Simulation summary

Compound & Space group & System & Theory & Result \\
\hline
Ge9Si2C & P3m1 & Sn substituting for Si (site 2 of 2), 1 in 6 & HSE12 & density of states within about 0.4 eV of the Fermi level 0.045 states/eV per atom \\
triclinic Ni$_2$Pd$_{13}$ & P$\bar{1}$ & (100) face, 9.3-Å-thick slab & HSE06 & work function 4.8 eV \\